amorphous Si36N22C28H54 (SiCN:H, [H] = 39 at.%), reaction Si-CH3 + HF → Si-F + CH4 of one molecule with one Si-CH3 bond, for one representative 1.87 Å Si–C bond, attacked Si coordinated by 2 N and 2 C, leaving C by 3 H and 1 Si, at 107°, 111° and 115° to the breaking bond
functional: r2SCAN+rVV10
remark: this method missed its lab check on reaction energies; the glass is a bond-switching model
free energy of reaction (each gas at 1 bar, with the by-product removed to the gas, 25 °C): -1.71 eV
free energy of reaction (each gas at 1 bar, with the by-product removed to the gas, 400 °C): -1.70 eV
free energy of reaction (each gas at 1 bar, with the by-product removed to the gas, 900 °C): -1.65 eV

non-crystalline Si2N2O, reaction Si-O + HF → Si-F + H-O of one molecule with one Si-O bond, one bond chosen as representative, 1.64 Å long, coordination 1 O + 3 N at the attacked Si and 2 Si at the leaving O, angle at that O 122°
functional: r2SCAN+rVV10
remark: this method missed its lab check on reaction energies; a learned potential made the glass; other bonds change too; the attacked bond doesn't fully break
free energy of reaction (each gas at 1 bar, 25 °C): 1.66 eV
free energy of reaction (each gas at 1 bar, 400 °C): 2.27 eV
free energy of reaction (each gas at 1 bar, 900 °C): 3.06 eV

Si28B6P4O75 glass (a borophosphosilicate with Si, B and P in the atomic proportions 14:3:2), reaction Si-O + H2 → Si-H + H-O of one molecule with one Si-O bond, for cleavage of one 1.62 Å bond chosen for its low final-state energy, with attack on Si bound to 4 O and the leaving-group O joining 1 B and 1 Si at 121°
functional: r2SCAN+rVV10
remark: this method missed its lab check on reaction energies; the glass is a bond-switching model; other bonds change too; includes a lasting rearrangement of the glass
free energy of reaction (each gas at 1 bar, 25 °C): 1.04 eV
free energy of reaction (each gas at 1 bar, 400 °C): 1.51 eV
free energy of reaction (each gas at 1 bar, 900 °C): 2.13 eV

hydrogenated amorphous silicon carbide (SiC:H) with 42% H (modelled as Si40C44H60), reaction Si-CH3 + HCl → Si-Cl + CH4 of one molecule with one Si-CH3 bond, at one 1.87 Å bond picked for a low transition state, with the attacked Si bonded to 1 H and 3 C, and the leaving C to 3 H and 1 Si at angles of 107°, 112° and 114° to the bond
functional: r2SCAN+rVV10
remark: this method missed its lab check on reaction energies; the glass is a bond-switching model
free energy of reaction (each gas at 1 bar, with the by-product removed to the gas, 25 °C): -1.13 eV
free energy of reaction (each gas at 1 bar, with the by-product removed to the gas, 400 °C): -1.09 eV
free energy of reaction (each gas at 1 bar, with the by-product removed to the gas, 900 °C): -1.01 eV